Simulation summary

compound  space group  system  theory  remark  result
non-crystalline Ga₂O₃  -  Ga atom (bonded to 4 O; 2.32 Å from the defect) at interstitial H (charge -1; as H on metal; nearest metals Ga at 1.6 Å, Ga at 2.3 Å, Ga at 3.0 Å, Ga at 3.1 Å and Ga at 3.2 Å)  LAK on r²SCAN geometries  such values missed their lab check; a learned potential made the glass; usually not the lowest form at this charge  ⁷¹Ga QCC (C_Q) -18.5 MHz
amorphous oxide of Ga and Zn in the atomic ratio 1:1  -  O atom (bonded to 3 Ga; 2.60 Å from the defect) at an O vacancy (charge +2; the missing O was bonded to 2 Ga and 1 Zn; nearest metals Zn at 2.1 Å, Ga at 2.1 Å, Ga at 2.5 Å, Ga at 3.1 Å and Ga at 3.7 Å)  LAK on r²SCAN geometries  such values missed their lab check; a learned potential made the glass; includes a lasting rearrangement of the glass  electric quadrupole coupling constant C_Q of the O-17 nucleus 5.13 MHz
amorphous In-Ga oxide (In:Ga = 1:1)  -  Ga atom (bonded to 4 O; to 5 O without the defect; 2.95 Å from the defect) at an O vacancy holding one H (charge -1; as H on metal; the missing O was bonded to 1 In and 2 Ga; nearest metals Ga at 1.7 Å, In at 2.0 Å, Ga at 3.0 Å, Ga at 3.5 Å and Ga at 3.5 Å)  HSE06 on r²SCAN geometries  such values missed their lab check; a learned potential made the glass; it may ionize in a larger cell; metals trap two of the electrons, and in HSE06 such forms are almost never as stable as charge +1; includes a lasting rearrangement of the glass  ⁷¹Ga QCC (C_Q) -10.5 MHz
gallium(III) nitride  -  Re substituting for Ga (Re_Ga), orientation-averaged, defect charge +2, spin moment 2 μB, concentration 1·10²⁰ cm⁻³, neglecting scattering by free electrons and holes  HSE06 (partly with r²SCAN force constants) + T-matrix and Boltzmann transport  the same calculation in r2SCAN missed its lab check on dopants that give free carriers; the defect's scattering is probably a little low; leaves out scattering by the defect's spin or reorientation; from a small supercell, whose images affect the defect strongly  phonon heat conductivity at a temperature of 200 K 129 W/(m·K); phonon heat conductivity at a temperature of 400 K 72.9 W/(m·K); phonon heat conductivity at a temperature of 600 K 53.9 W/(m·K)
germanium  -  substitutional Au impurity (Au_Ge), at the measured lattice, charge -2, spin 1/2, about Cs symmetry, nucleus: Ge with 4 Ge at 2.43 to 2.46 Å, 6.12 Å from the atom with the most spin  r²SCAN on HSE06 geometries  sensitive to the k-mesh; the isotropic part lacks core polarization  isotropic component of the germanium-73 hyperfine tensor -8.34 MHz; anisotropic ⁷³Ge hyperfine coupling constant b (A∥ = a + 2b) -0.99 MHz
bare tetragonal SrTiO3(001), TiO2-ended  -  ordered monolayer of the carboxylic acid C5H10O2 (R-COOH → RCOO* + H*, R = butyl, H* on a surface anion)  optB88-vdW on rev-vdW-DF2 geometries  not checked against measurements; a small difference, which magnifies errors  reaction energy per additional molecule as coverage goes from 3.30 to 4.95 nm⁻² (negative if favourable) -1.1 eV
amorphous oxide of In and Ga in the atomic ratio 1:2  -  In atom (bonded to 6 O at 2.09 to 2.36 Å), defect-free, melt-quenched sample 8  r²SCAN with semicore states  such values missed their lab check, which had only other elements; a learned potential made the glass  ¹¹⁵In NMR quadrupolar coupling parameter C_Q -185 MHz
Nb-doped rutile GeO₂ (P42/mnm) with 6.25% of the Ge sites substituted (2.2×10²¹ cm⁻³)  -  periodically repeated neutral dopants, lattice constants fixed at the undoped r2SCAN values, no SOC  LAK on r²SCAN geometries  not checked against measurements; other states lie between the host-like edges  calculated ΔEg on doping (host-like band edges) 0.335 eV
interstitial Ga in densified vitreous SiO₂  -  total cell charge +1, mean over cells of the lowest-energy site  r2SCAN  this method missed its lab check; the glass is a bond-switching model  shortest Ga–X distance (X = any atom) 2.45 Å
Si dangling bond (backed by two N and one O) with an added NH₂ near the Si₄O₅N₂/Si(001) interface  -  4.1 angstroms inside the Si₄O₅N₂ (amorphous) from interface 1  r2SCAN  one site in one model; shallow levels aren't counted; a lower structure may be missing; the passivant also bonds to other atoms  stable charge state throughout the Si band gap 0.00 e
Ru₂Al₃  I4/mmm  Sc substituting for Ru (Sc_Ru)  r2SCAN  -  partial charge on scandium from Bader analysis 1.33 e; magnetic moment on the Sc atom 0 μB; relaxation volume ΔV_rel 9.6 Å³; nearest Sc–Ru separation 2.65 Å; nearest Sc–Al separation 2.74 Å
the reaction HCOOH* → COOH* + H* on Ir(211) precovered with 1.6 (Cp) per nm²  -  1.82 nm² cell  optB88-vdW//rev-vdW-DF2  the same calculation in rev-vdW-DF2 missed its lab check on clean surfaces' barriers; the clean surface's cell may differ in width; the clean surface's value is doubtful  change in transition-state energy from the clean surface, with both energies relative to the gas 0.10 eV
alpha-cristobalite SiO₂ (101) surface carrying 4.9 × 10¹⁴ single silanols/cm²  -  band of the antisymmetric C-H stretch of CH3 bonded to N (the higher in wavenumber of 2 such; 5 modes per cell) at the reacting site after the step O-H* + Mo(NMe2)4 → O-Mo(NMe2)3* + HNMe2, cell covering 1.6 square nanometres  r²SCAN+rVV10  such values missed their lab check in r2SCAN+rVV10; the product may have lower forms  harmonic wavenumber of the lowest mode in the band 3088 cm^-1; ω_harm (highest mode of the band) 3117 cm^-1
elementary step CH₃CH₂OH(ad) → CH₃CHOH(ad) + H(ad) on acac-modified Rh(111) (ligand density 1.9 nm⁻²)  -  1.57 nm² cell, acac: acetylacetonate  r²SCAN+rVV10//rev-vdW-DF2  the same calculation in rev-vdW-DF2 missed its lab check on clean surfaces' barriers; any barrier to entering the layer is left out; the slab's lower magnetic state isn't used  ETS relative to the gas-phase reactant -0.24 eV
pristine rutile SnO₂(110) after substitution of 2 F for each of 3.1 O/nm²  -  simulation cell with a 1.29 nm² cross-section parallel to the surface  HSE06//r²SCAN+rVV10  sensitive to the slab's thickness  VBM of the upper half of the slab vs. vacuum -9.93 eV; vacuum-referenced CBM projected on the upper half of the slab -6.63 eV
the aqueous cleavage of the In-O bond of In(OH)2(H2O)-OSi(OH)3 (a cluster model of a silicate of In) by H3PO4  -  3 further explicit waters, etchant at 1 mol/L, a path on which the metal first binds the new group  PBE0-D3(BJ)/SMD//B3LYP-D4  this method missed its lab check; includes the metal's uptake of water; the metal may hold too few waters; forms with a further bridge, which can be much lower, were left out  relative Gibbs energy of the post-reaction complex (25 °C, separated reactants as zero) -69.2 kJ mol⁻¹
gas-phase formation of VCl₃I and HCl from VCl₄ and HI by protonolysis  -  -  PW6B95-D3(BJ)//ωB97X-D3(BJ)  the same calculation in ωB97M-V missed its lab check on transition metals' reaction enthalpies  enthalpy change of the reaction at 298 K -1.2 kJ mol⁻¹
breakdown of CHCHCHCCH already adsorbed on Co/Si-terminated CoSi₂(110) into CHCCH* and C₂H₂*  -  -  harmonic transition-state theory on optB88-vdW//rev-vdW-DF2  the same calculation in rev-vdW-DF2 missed its lab check on barriers  log10 of the forward rate constant in s⁻¹ at 200 °C -4.9; log10 of the forward rate constant in s⁻¹ at 300 °C -1.8; log10 of the forward rate constant in s⁻¹ at 400 °C 0.4; log10(k_rev/s⁻¹) at 300 °C, per site at unit coverages 4.1
indium gallium zinc oxide  R3m  Pt substituting for Ga (Pt_Ga), ordered cell, neutral defect with 1 unpaired spin  r2SCAN  -  distance between Pt and its 2 nearest O neighbours 2.02 Å; longitudinal force constant ΦL(Pt–O) for the 2 O atoms nearest to Pt 12.2 eV/Å²; platinum–oxygen separation for the 3rd to 4th closest neighbouring oxygen atoms 2.04 Å; Pt–O stretching force constant for the 3rd to 4th nearest O atoms 9.6 eV/Å²; separation between platinum and its 5th closest neighboring oxygen atom 2.18 Å; Pt–O stretching force constant for the 5th nearest O atom 5.7 eV/Å²
AlSb  F-43m  coherent twin boundary on (111), a rotation twin, repeated every 36 Å  HSE06 on r²SCAN geometries  not checked against measurements  calculated bandgap of the fault-free crystal 1.767 eV
AlH₂Cl adsorbed on the Al/Ru-terminated RuAl(110) surface  -  -  rev-vdW-DF2  -  shortest Al–Ru bond length between adsorbate and surface 2.44 Å; minimum Al-Al bond length between adsorbate and surface 2.90 Å; shortest H–Ru bond length between adsorbate and surface 1.66 Å; d(Al–Cl) in the adsorbate 2.10 Å; d(Al–H) in the adsorbate 2.00 Å
monoclinic zirconium oxide  -  Mg–Si defect pair (Mg_Zr–Si_Zr), defect charge of -2  r2SCAN  such values missed their lab check  O 1s initial-state CLS (binding-energy scale, perfect-crystal reference) of one atom at a distance of 1.1 Å from the defect centre -0.34 eV; O 1s initial-state CLS (binding-energy scale, perfect-crystal reference) of one atom at a distance of 1.5 Å from the defect centre -0.33 eV; O 1s binding energy shift from the defect-free crystal in the initial-state approximation, for one atom 2.5 Å from the defect centre (lower value of 2 site types at this distance) -0.86 eV; O 1s BE shift vs. defect-free bulk in the initial-state approximation (single atom 2.5 Å from the defect centre, higher-valued of 2 environments at this distance) -0.57 eV; O 1s initial-state CLS (binding-energy scale, perfect-crystal reference) of one atom at a distance of 2.6 Å from the defect centre 0.13 eV; O 1s binding energy shift from the defect-free crystal in the initial-state approximation, for one atom 2.8 Å from the defect centre (lower value of 2 site types at this distance) -0.62 eV
m-hafnium dioxide  -  Si–W defect pair (Si_Hf–W_Hf), charge +1, spin 1/2, about C1 symmetry, nucleus: W with 7 O at 1.91 to 2.22 Å, part of the defect and with the most spin  DD-PBE0 on HSE06 geometries  -  Voronoi spin population of the atom 0.746 electrons
Pd cluster with 2 atoms on Pt(111)  -  lowest-energy structure found, unreacted with the surface  RPBE  the same calculation in r2SCAN+rVV10 missed its lab check  −E_form per atom of the adsorbed cluster, relative to isolated adatoms (positive = stable) 0.04 eV; E_(N−1) + E1 − EN (adsorbed clusters and isolated adatom) 0.08 eV; average binding energy per atom of the supported cluster, free-atom reference (positive = bound) 2.72 eV